Computed values

## BaAgZn$_2$ (space group Fm$\bar{3}$m)
r²SCAN results
density of states within about 0.2 eV of the Fermi level: 0.844 states/eV per atom
mean Fermi velocity: 4.381 10⁵ m/s
Drude plasma energy (mean over directions): 4.645 eV
resistivity times mean free path, ρλ (mean over directions): 10.95 10⁻¹⁶ Ω m²

## ZrPtSi2 (space group R-3m)
HSEsol results
density of states within about 0.2 eV of the Fermi level: 0.147 states/eV per atom
shear modulus (Hill average): 68.15 GPa
Young's modulus (Hill average): 180.6 GPa
elastic constant C11: 318.5 GPa
elastic constant C12: 159.7 GPa
elastic constant C13: 122.2 GPa

## LaCu$_3$Al$_2$ (space group P6/mmm)
r2SCAN+SOC results
remark: doubtful
density of states within about 0.2 eV of the Fermi level: 0.419 states/eV per atom

## TiNbCN (space group Pmma)
r²SCAN results
density of states within about 0.2 eV of the Fermi level: 0.318 states/eV per atom

## Zr2TiNbGe2 (space group P-4m2)
LAK results
density of states within about 0.2 eV of the Fermi level: 0.519 states/eV per atom

## CaAuZn$_2$Pb (space group I4mm)
r²SCAN results
density of states within about 0.2 eV of the Fermi level: 0.424 states/eV per atom

## Hf$_2$Ti$_2$CN$_3$ (space group P$\bar{3}$m1)
HSE results
density of states within about 0.2 eV of the Fermi level: 0.220 states/eV per atom
shear modulus (Hill average): 147.7 GPa
Young's modulus (Hill average): 375.2 GPa
elastic constant C11: 542.5 GPa
elastic constant C12: 164.6 GPa
elastic constant C13: 94.32 GPa

## Rh3CuGa2 (space group P-3m1)
optB88-vdW+SOC results
density of states within about 0.2 eV of the Fermi level: 0.501 states/eV per atom

## LuCuGe (space group P6$_3$/mmc), on the lattice of LuCuSi
r²SCAN results
density of states within about 0.2 eV of the Fermi level: 0.327 states/eV per atom

## alpha-ThSi2-type LaGe$_2$, +1.5% uniaxial strain along [001]
MN15-L results
remark: doubtful
density of states within about 0.2 eV of the Fermi level: 0.351 states/eV per atom

## BaMgAu$_2$Zn$_2$ (space group P$\bar{3}$m1)
HSE results
density of states within about 0.2 eV of the Fermi level: 0.413 states/eV per atom

## Nb$_2$Mo (space group Cmcm)
SCAN results
density of states within about 0.2 eV of the Fermi level: 0.799 states/eV per atom

## MgSrCu2 (space group P63/mmc)
HSE results
density of states within about 0.2 eV of the Fermi level: 0.426 states/eV per atom

## HfV$_2$C$_2$ (space group R$\bar{3}$m)
r²SCAN results
density of states within about 0.2 eV of the Fermi level: 0.382 states/eV per atom

## Y2CuZnSb2O2 (space group P-4m2)
PBEsol+U results
density of states within about 0.2 eV of the Fermi level: 0.148 states/eV per atom

## CaCd$_3$ (space group Pm$\bar{3}$m)
mTASK results
density of states within about 0.2 eV of the Fermi level: 0.453 states/eV per atom
mean Fermi velocity: 9.813 10⁵ m/s

## Cu3Al (space group I4/mmm)
r2SCAN+rVV10 results
density of states within about 0.2 eV of the Fermi level: 0.296 states/eV per atom
mean Fermi velocity: 9.837 10⁵ m/s

## B$_3$N$_2$As (space group P3m1), on the lattice of B3N2P
BEEF-vdW results
density of states within about 0.2 eV of the Fermi level: 0.086 states/eV per atom

## SrEuCu2As2 (space group P-3m1), on the lattice of SrCaCu2As2
PBEsol+SOC results
density of states within about 0.2 eV of the Fermi level: 0.890 states/eV per atom
largest spin moment on one atom: 6.490 μB
largest orbital moment on one atom, in size: 0.414 μB

## CoPt$_2$Pd$_2$ (space group I4mm)
r²SCAN results
density of states within about 0.2 eV of the Fermi level: 1.088 states/eV per atom
spin polarisation near the Fermi level: -41.96 %
largest spin moment on one atom: 2.262 μB

## B19 TiAu martensite, +1.5% biaxial strain in the (001) plane, other dimensions held
r²SCAN results
remark: doubtful: the average over energy may be far from the value at the Fermi level itself, and can even change the other way
density of states within about 0.2 eV of the Fermi level: 0.753 states/eV per atom

## SnSeTe (space group P-3m1)
optB88-vdW results
density of states within about 0.2 eV of the Fermi level: 0.616 states/eV per atom

## Ti2Au4Ni2B (space group I4/mmm)
HSE results
density of states within about 0.2 eV of the Fermi level: 0.450 states/eV per atom
spin polarisation near the Fermi level: 5.40 %
largest spin moment on one atom: 1.410 μB

## LaAg$_2$GeSi (space group I4mm)
GGA-PBEsol results
density of states within about 0.2 eV of the Fermi level: 0.257 states/eV per atom

## Ta2Pt (space group I4/mmm)
DFT-LDA results
density of states within about 0.2 eV of the Fermi level: 0.972 states/eV per atom
mean Fermi velocity: 3.864 10⁵ m/s

## Zr$_2$Se (space group P4/nmm)
optB88-vdW results
density of states within about 0.2 eV of the Fermi level: 0.664 states/eV per atom

## Pd$_5$Ge (space group C2/m), on the lattice of Cu5Ge
BLYP results
density of states within about 0.2 eV of the Fermi level: 0.717 states/eV per atom

## Si$_4$CGe$_3$ (space group P$\bar{4}$m2)
DFT-LDA results
density of states within about 0.2 eV of the Fermi level: 0.065 states/eV per atom

## MgLa$_3$Y$_2$ (space group P4/mmm), +1.5% uniaxial strain along [110]
DFT-LDA results
density of states within about 0.2 eV of the Fermi level: 1.345 states/eV per atom
energy relative to the unstrained cell: 0.737 meV/atom
uniaxial stress, positive in tension: 0.423 GPa

## SrMgAu$_2$Ga$_2$ (space group P$\bar{3}$m1)
GGA-PBEsol results
density of states within about 0.2 eV of the Fermi level: 0.364 states/eV per atom
shear modulus (Hill average): 33.04 GPa
Young's modulus (Hill average): 85.61 GPa
elastic constant C11: 152.8 GPa
elastic constant C12: 73.37 GPa
elastic constant C13: 29.96 GPa

## NbW$_4$ (space group I4/mmm)
r2SCAN+SOC results
density of states within about 0.2 eV of the Fermi level: 0.317 states/eV per atom

## L12 Pt3In (space group Pm-3m), +2.4% uniaxial strain along [001]
WC results
density of states within about 0.2 eV of the Fermi level: 0.779 states/eV per atom
mean Fermi velocity: 3.796 10⁵ m/s